Calculated properties

compound, system, functional, remark, result
RuAl(110) slab with Al/Ru termination and a N(CH₃)₂ adsorbate layer, 1.01 nm² cell, r²SCAN+rVV10//rev-vdW-DF2, "not checked against measurements; at best metastable in rev-vdW-DF2; a forced packing, past saturation; the slab's lower magnetic state isn't used", "average formation energy per adsorbate at a coverage of 7.9 nm⁻², relative to gas-phase CH₄, NH₃ and H₂ 3.56 eV"
layer of adsorbed Al(CH₃) on aluminum-terminated Ni₂Al₃ (10-11), 1.21 nm² cell, optB88-vdW//rev-vdW-DF2, not checked against measurements, "average formation energy per adsorbate with respect to solid Al, CH₄ gas and H₂ gas, 0.8 adsorbates/nm² -0.17 eV; average formation energy per adsorbate with respect to solid Al, CH₄ gas and H₂ gas, 4.1 adsorbates/nm² -0.16 eV; average formation energy per adsorbate with respect to solid Al, CH₄ gas and H₂ gas, 5.8 adsorbates/nm² -0.17 eV; average formation energy per adsorbate with respect to solid Al, CH₄ gas and H₂ gas, 8.3 adsorbates/nm² -0.10 eV; average formation energy per adsorbate with respect to solid Al, CH₄ gas and H₂ gas, 9.1 adsorbates/nm² 0.10 eV; average formation energy per adsorbate with respect to solid Al, CH₄ gas and H₂ gas, 9.9 adsorbates/nm² 0.27 eV"
"CH₃C/η2-CuAl(001) (Al/Cu-terminated, b < c < a setting)", 1.23 nm² cell, r²SCAN+rVV10//rev-vdW-DF2, not checked against measurements; the surface itself rearranges; at best metastable in rev-vdW-DF2, "mean formation energy per adsorbate at 9.7 per nm², against CH₄(g) and H₂(g) 3.07 eV"
adlayer of atomic Cu on Al/Cu-terminated θ-CuAl2(101), 1.41 nm² cell, RPBE//rev-vdW-DF2, not checked against measurements; the surface itself rearranges; lies above a mixture of thinner and denser layers in rev-vdW-DF2, mean energy of formation per adsorbate from Cu(s) at 4.3 per nm² -0.13 eV
adlayer of iPr-amd on Al-terminated NiAl(100), "1.49 nm² cell, iPr-amd: N,N'-diisopropylacetamidinate", rev-vdW-DF2, "not checked against measurements; a forced packing, past saturation", "average formation energy per adsorbate at a coverage of 2.7 nm⁻², relative to gas-phase CH₄, NH₃ and H₂ 6.10 eV"